Simulation summary

YSn₂ (Cmcm, orthorhombic), (111) slab; DFT-r2SCAN; WF: 4.0 eV
thortveitite-type Cu₂As₂O₇; DFT-r2SCAN; magnetic moment per atom: 0.0 μB per atom
V₁₂Al₃C₈ (P6₃/mcm, hexagonal), As in dilute solid solution; DFT-r2SCAN; enthalpy of solution of As substituting for C: 2.91 eV; heat of solution of arsenic on the carbon sublattice at the solubility limit: 4.04 eV; relaxation volume of As on the C site: 12.6 Å^3
InAsTe (Pnma, orthorhombic); a fit to the RPA's screening (on r2SCAN's bands); inverse screening length: 1.16 Å⁻¹
GaAlTeO6 (P42nm), (110) surface, against: GaAs; HSE06, as a correction to r2SCAN+rVV10; ionization potential from the HSE06 hybrid functional: 9.31 eV; HSE06 electron affinity: 5.50 eV
Cu4Al3 (Pm); DFT-r2SCAN; cell volume per atom: 13 Å^3/atom
Hf2InB (P63/mmc); DFT-r2SCAN; calculated band gap E_g: 0.0 eV
TaReSi (Pnma, orthorhombic); r2SCAN+rVV10; rigidity modulus: 109 GPa; modulus of elasticity: 286 GPa
CeZr11O24 (Cm); DFT-r2SCAN; bulk modulus K: 184 GPa
Ba2CoZr3F20 (P1); DFT-r2SCAN (remark: the magnetic order is undecided); maximum local magnetic moment: 3.26 μB; magnetisation μ_0M: 0.15 T; ferromagnetic stabilization energy relative to the lowest competing magnetic order: 0.0 meV per magnetic atom
Ga₂SiSe (I-42d, tetragonal); QSGW; minimum direct band gap (QSGW): 2.17 eV
La₃Pd₂Cu₉ (Immm, orthorhombic), (123) slab; DFT-r2SCAN (remark: on (123), S next to La, H to Pd); r2SCAN E_act for H₂S_ads dissociation: 0.07 eV; transition-state (TS) energy for H₂S splitting at the r2SCAN level: -0.572 eV